C1 N5 Nb6 (P3̄1m) by vdW-DF-cx (remark: doubtful: it includes the strain energy of another functional's geometry) -> formation energy -1.4 eV per atom
S1 Se1 Te1 Zn3 (Cm) by r²SCAN+D4 (remark: doubtful: it includes the strain energy of another functional's geometry) -> formation energy -0.8 eV per atom
C2 N1 Ti3 (P3̄m1) by DFT-PBEsol (remark: without LO-TO splitting) -> highest zone-center phonon 697 cm⁻¹
CsSiSe3 (P-1) by DFT-r2SCAN (remark: without LO-TO splitting) -> highest zone-center phonon 485 cm⁻¹